Calculated properties

- TiAu<sub>6</sub>Pb (C2/m, monoclinic): PET-OMAD-S (machine-learned potential) bulk modulus 92 GPa
- Y2Pb (P4/nmm), on the lattice of Y2Sb: r2SCAN meta-GGA bulk modulus 70 GPa
- RuZn<sub>4</sub>Cd<sub>2</sub> (I4/mmm, tetragonal): r2SCAN meta-GGA bulk modulus 105 GPa
- Pb2CdSnTe4 (R-3m): SevenNet-l3i5 (machine-learned potential) bulk modulus 40 GPa
- MoFe<sub>8</sub> (I4/mmm, tetragonal): PET-OMat-S (machine-learned potential) bulk modulus 71 GPa
- ZnB2SiO6 (No. 148): CHGNet 0.3.0 (machine-learned potential) bulk modulus 192 GPa
- SrAuAl<sub>2</sub>Ge (I4mm, tetragonal): PET-OMAD-S (machine-learned potential) bulk modulus 71 GPa
- Ti<sub>3</sub>V<sub>3</sub>MoMn (R-3, rhombohedral): MACE-MPA-0 (machine-learned potential) bulk modulus 101 GPa
- Cd3STe2 (Imm2): PET-OMAD-S (machine-learned potential) bulk modulus 45 GPa
- CsHg (P-1): MACE-MPA-0 (machine-learned potential) bulk modulus 5 GPa
- Sr<sub>4</sub>PBiO (I4mm, tetragonal): MACE-MPA-0+D3(BJ) (machine-learned potential) bulk modulus 44 GPa
- Co<sub>5</sub>PdNi<sub>2</sub> (R3m, rhombohedral): EAM (force field) bulk modulus 174 GPa
- TiCo<sub>6</sub>Al<sub>5</sub> (Cmmm, orthorhombic): SevenNet-l3i5 (machine-learned potential) bulk modulus 165 GPa
- LaBiO4 (C2/c): MACE-MPA-0 (machine-learned potential) bulk modulus 108 GPa
- LuIn<sub>2</sub> (P6/mmm, hexagonal): r2SCAN meta-GGA bulk modulus 68 GPa
- Cr<sub>4</sub>Zn<sub>2</sub>CAs (P-3m1, trigonal): PET-OMat-S (machine-learned potential) bulk modulus 178 GPa